Simulation summary

Calculations on an isolated system of one neutral helium atom and one neutral gallium atom (lowest electronic state found, relative to the separate atoms) with scalar-relativistic LDA (remark: not checked against measurements) yield a two-body interaction energy at 0.3 Å separation of 523.4 eV, a two-body interaction energy at 0.35 Å separation of 356.7 eV, a two-body interaction energy at 0.4 Å separation of 253.8 eV, a two-body interaction energy at 0.45 Å separation of 187.2 eV, a two-body interaction energy at 0.5 Å separation of 141.6 eV and a two-body interaction energy at 0.6 Å separation of 84.32 eV.

Calculations on interstitial Na in BN (F-43m) (charge +1, no free-carrier scattering, 1e20 defects/cm³) with HSE06 (partly with r²SCAN force constants) + T-matrix and Boltzmann transport (remark: the same calculation in r2SCAN missed its lab check on dopants that give free carriers; the defect's scattering is probably a little low) yield a κ_lat at 300 K with defect-induced IFC changes alone (defect mass set to zero) of 391 W/m·K.

Calculations on SiH4 adsorbed on clean p(2×2)-reconstructed Si0.5Ge0.5(100) surface with asymmetric dimers (1.22 nm² cell) with r²SCAN+rVV10 (remark: one random arrangement of the alloy) yield an adsorption-induced dipole moment per cell, positive if its positive end points away from the surface of 0.24 e Å, a ZPE correction to the adsorption energy of 0.03 eV and an entropy of adsorption in the harmonic approximation at 250 °C and 1 bar of -122 J/(mol K).

Calculations on an isolated system of one neutral chromium atom and one neutral strontium atom (lowest electronic state found) with scalar-relativistic r²SCAN yield an energy of the next electron configuration found above the lowest at 0.3 Å separation of 0.89 eV, an energy of the next electron configuration found above the lowest at 0.35 Å separation of 0.55 eV, an energy of the next electron configuration found above the lowest at 0.4 Å separation of 0.30 eV, an energy of the next electron configuration found above the lowest at 0.45 Å separation of 0.69 eV, an energy of the next electron configuration found above the lowest at 0.5 Å separation of 0.78 eV and an energy of the next electron configuration found above the lowest at 1 Å separation of 0.19 eV.